DFT (LDA) gives anatase TiO2 with 1 In for Ti and 1 Ta for Ti in 16 formula units (lowest arrangement found, stress-free) (remark: the same calculation in r2SCAN+rVV10 missed its lab check; the rutile cell can't hold a distortion that may lower it; these methods wrongly put other TiO2 phases below rutile) a relative phase energy E − E(rutile) of -11.5 meV per formula unit. DFT-PBEsol gives anatase TiO2 with 1 Ga for Ti and 1 P for Ti in 16 formula units (lowest arrangement found, stress-free) (remark: the same calculation in r2SCAN+rVV10 missed its lab check; the rutile cell can't hold a distortion that may lower it; these methods wrongly put other TiO2 phases below rutile) a relative phase energy E − E(rutile) of -56.7 meV per formula unit.